DFT results

Formula; System; Functional; Remark; Mean Born effective charge of Nd along a [e]; Mean Born effective charge of Nd along b [e]; Mean Born effective charge of Nd along c [e]; Mean Born effective charge of In along a [e]; Mean Born effective charge of In along b [e]; Mean Born effective charge of In along c [e]
perovskite NdInO3; stress-free, space group Pnma, pseudocubic axes a ≤ b ≤ c; PBEsol on r²SCAN+rVV10 geometries; not checked against measurements; 3.59; 4.17; 4.17; 3.34; 3.36; 3.36